The reaction RuO4 → RuO3* + O* at a full inhibitor layer of trimethoxy(propyl)silane (bound by Si(nPr)(OMe)3 → SiC6H15O3* + ½ H2; 1.9 per nm²), less one molecule per cell, on Ru(0001) (clean surface) (1.57 nm² supercell, gas pressure 10 Pa) was studied in transition-state theory on r2SCAN+rVV10 (remark: not checked against measurements; an unconfirmed saddle; with estimated vibrations), where its log10 of net reaction events per site per second at 150 °C, disregarding competing reactions equals 4.3, its log10 of net reaction events per site per second at 250 °C, disregarding competing reactions equals 4.3 and its log10 of net reaction events per site per second at 350 °C, disregarding competing reactions equals 4.2.